Calculated properties

Calculations on the (001) surface plane of copper divanadate in P-1, triclinic with r2SCAN+U+rVV10 yield a surface formation energy of 0.33 J/m^2.
Calculations on Mn3Bi in Cmcm, orthorhombic with DFT-r2SCAN yield a total magnetic moment per atom of 0.00 Bohr magnetons per atom.
With DFT-r2SCAN, we obtain for WRu2Os in Cmcm, orthorhombic a heat of formation of -0.05 eV/atom.
Calculations on Ag2CdSiTe3S in Cm, monoclinic with HSE06+D3 yield a heat of formation of -0.25 eV/atom.
Calculations on the hydrogen interstitial in Rh4GeAs3 in Pm, monoclinic with DFT-r2SCAN (remark: in a cell of 16 atoms) yield a binding energy for single-H insertion of -1.03 eV and a change in cell volume induced by one extra hydrogen atom of 4.1 Å3.
With DFT-HSE06, we obtain for MoGa2 in P6222, hexagonal a calculated density of 8.57 g/cm^3 and a decomposition energy ΔEd (compound minus competing phases) of 166 meV atom⁻¹.
With DFT-r2SCAN, we obtain for LaAuSn in F-43m, cubic a total magnetic moment per atom of 0.00 Bohr magnetons per atom.
With DFT-r2SCAN, we obtain for the (31-1) surface of Zr2GeO6 in C2/c a surface formation energy of 1.43 J/m^2.
With DFT-HSE06, we obtain for Ag2AlBSe4 in I-4, tetragonal a total magnetic moment per atom of 0.00 Bohr magnetons per atom.
With DFT-r2SCAN, we obtain for LiCuMg2Te3 in Cmcm, orthorhombic a total magnetic moment per atom of 0.00 Bohr magnetons per atom.
Calculations on La4ZnSb2 in I-42d, tetragonal with r2SCAN+rVV10 yield a calculated density of 6.52 g/cm^3, a decomposition energy ΔEd (compound minus competing phases) of 65 meV atom⁻¹, an atomisation energy per atom of 4.39 eV/atom and an electronic DOS g(EF) of 0.64 per eV per atom.
With G₀W₀@r2SCAN, we obtain for InGa3O6 in P-1, triclinic (start: r²SCAN, carriers: electrons) a G0W0 electron effective mass along the lightest direction of 0.25 m0, a maximum eigenvalue of the G0W0 electron effective mass tensor of 0.26 m0, an assured m*_DOS,e (G₀W₀) of 0.25 m0, a G0W0 Fermi surface complexity factor for electrons of 1 and an assured electron complexity factor (G0W0) of 1.
Calculations on Mn2GaN in P63/mmc, hexagonal with SCAN yield an atomic volume of 11.7 Å³ per atom.
With DFT-HSE06, we obtain for BiSbTe in Pnma, orthorhombic a calculated minimum direct band gap of 0.08 eV and a bandgap calculated with spin–orbit coupling (SOC) of 0.00 eV.
Calculations on the (010) surface plane of ThU3C4 in Cmmm, orthorhombic with DFT-r2SCAN yield a surface formation energy of 1.17 J/m^2.
Calculations on the (210) surface plane of In2Ga3AlAs6 in P1, triclinic with r2SCAN+rVV10 yield a surface formation energy of 0.72 J/m^2.
Calculations on Ba3Si4Se in Pnma with DFT-r2SCAN yield a total magnetic moment per atom of 0.00 Bohr magnetons per atom.
With DFT-r2SCAN, we obtain for interstitial H in Nd6Mg23Si in Fm-3m (remark: 4f moments left out) a binding energy for single-H insertion of 0.46 eV, a change in cell volume induced by one extra hydrogen atom of 1.0 Å3 and a change in total magnetization of the cell upon insertion of one H atom of 0.00 μ_B.
Calculations on Cu3Ta2O8 in P-1, triclinic with DFT-r2SCAN yield a calculated density of 7.53 g/cm^3, a decomposition energy ΔEd (compound minus competing phases) of 39 meV atom⁻¹ and an atomisation energy per atom of 5.85 eV/atom.
Calculations on the (100) surface of LuAlO3 in Ia-3 with DFT-r2SCAN yield a surface formation energy of 1.74 J/m^2.
Calculations on ScIn5Al6O18 in Cm, monoclinic with DFT-r2SCAN yield a bulk modulus B of 164 GPa.
Calculations on HfTiC2 in P4/mmm, tetragonal with DFT-r2SCAN yield a heat of formation of -0.97 eV/atom.
With DFT-r2SCAN, we obtain for Hf3Hg2B4 in P-3m1 an atomic volume of 13.7 Å³ per atom.
Calculations on CoNiPt in Imm2, orthorhombic with DFT-r2SCAN yield a total magnetic moment per atom of 1.03 Bohr magnetons per atom.